Computed values

compound; symmetry; method; energy of formation [eV per atom]
CoCrTa₂; Fm-3m, No. 225; MACE-MPA-0 (machine-learned potential); -0.09
Ba₂H₇Mn; Cm, No. 8; WC; -0.42